| Formula | Symmetry | Method | Bulk modulus [GPa] |
|---|---|---|---|
| MgHfTiRu$_3$ | No. 156 | r2SCAN | 189 |
| Heusler Co$_2$NbSn | - | r2SCAN | 188 |
| Pt$_3$Cd$_7$ | No. 139 | r2SCAN | 88 |
| BAsO$_3$ | No. 146 | r2SCAN+rVV10 | 36 |
| Ca$_3$Y$_2$Ti$_3$O$_{12}$ | No. 230 | r2SCAN | 110 |
| low-pressure Mg$_3$BN$_3$ | - | r2SCAN | 108 |
| NiPtP$_6$ | No. 12 | r2SCAN | 125 |
| PdTiCl$_6$ | No. 43 | r2SCAN | 7 |
| TiSn$_2$O$_6$ | No. 60 | r2SCAN | 210 |
| orthorhombic Ba$_2$SiO$_4$ | - | r2SCAN | 80 |
| Th$_2$Rh$_{12}$As$_7$ | No. 147 | r2SCAN | 190 |
| Sc$_{18}$Hf$_4$Zn$_{41}$ | No. 143 | r2SCAN | 90 |